Computed values

PET-OMAD-S (machine-learned potential) gives Cs2Sn2Cl3Br3 [P-4m2] an enthalpy of formation of -1.40 eV atom⁻¹. DFT-PBE predicts that tetragonal Ruddlesden-Popper Sr3Hf2O7 has an enthalpy of formation of -3.24 eV atom⁻¹. MACE-MPA-0 (machine-learned potential) gives Lu2AlGaO6 [Cm] an enthalpy of formation of -3.06 eV atom⁻¹. DFT-PBE predicts that Mg2CdZn3O6 [P3m1] has an enthalpy of formation of -1.70 eV atom⁻¹.